Simulation summary

Task: estimate the HSE06 hybrid DFT result for Sn on Hf's site next to Sn on Hf's site in monoclinic HfO2 in P21/c (charge -1, spin 1/2, about C1 symmetry, nucleus: Sn with 6 O at 2.06 to 2.43 Å, part of the defect and with the most spin) (remark: this charge is never the stable one).
Answer: atomic spin population (Voronoi partitioning) 0.407 electrons, s contribution to the site's PAW-sphere spin magnetisation 0.515 electrons, integrated p spin density inside the atomic PAW sphere 0.046 electrons, d contribution to the site's PAW-sphere spin magnetisation -0.003 electrons and f-orbital spin population in the atom's PAW sphere 0.002 electrons

Q: What does r²SCAN on HSE06 geometries give for the (Ge_Si–Te_Si) defect complex in c-silicon (charge +1, spin 1/2, about C3v symmetry, nucleus: Si with 4 Si at 2.35 to 2.36 Å, 10.06 Å from the atom with the most spin, mean of 3 alike) (remark: probably depends on the cell's size; sensitive to the k-mesh)?
A: The atomic spin population (Voronoi partitioning) is 0.005 electrons.